Computed values

Bis(ethylcyclopentadienyl)ruthenium adsorbed on a full inhibitor layer of (dimethylamino)trimethylsilane (bound by SiMe3(NMe2) → SiC3H9* + C2H6N*; 1.1 per nm²) on (2×1) oxygen-covered Mo(110) surface (½ ML in threefold sites) (in-plane cell area 1.82 nm², pressure of the gas 10 Pa) was studied in transition-state theory on rev-vdW-DF2//r2SCAN+rVV10 (remark: not checked against measurements; with estimated vibrations), where its log10(θ) at adsorption-desorption equilibrium for the intact molecule, 250 °C, reactions ignored equals -7.6.